Within Stillinger-Weber (force field), Cd2HgS3 (space group Cmc2_1) is found to have an alloy formation enthalpy from the P63mc parent compounds CdS and HgS of 0.027 meV/atom. CdHg5S6 (space group P31m) was studied in DFT-r2SCAN, where its alloy formation enthalpy from the P63mc parent compounds CdS and HgS equals 1.996 meV/atom.